Simulation summary

At the r2SCAN on r2SCAN+rVV10 geometries level, a surface O atom (bonded to H and Si, and to Al of the adsorbate; donating an H bond to O; level with the adsorbate-free surface's top heavy atom) beside intact adsorbed Al2Cl6 on α-cristobalite SiO2(101) with 4.9 Q³ silanols/nm² (adsorbate coverage of 0.61 per nm²) (remark: partly dissociated, with a bond stretched by over 18%; at best metastable, as a reacted form is lower) shows a net Bader charge of the oxygen atom in the ground state of -1.55 e and a Bader charge on O in the core-hole state, including the charge of the hole of -0.94 e.